Simulation summary

HSeF (space group P1) by r2SCAN+rVV10 => volume 15 Å³/atom
HgC12N6H8Cl2 (space group P-1) by r2SCAN+rVV10 => electron mass (at 8° from a) 1.6 m_e, electron mass (at 9° from c) 4.0 m_e, electron mass (at 8° from the normal to the ac plane) 23 m_e